MoNiIrSi2 (Pmc21) by DFT (r2SCAN) → magnetic moment 0.0 μB/atom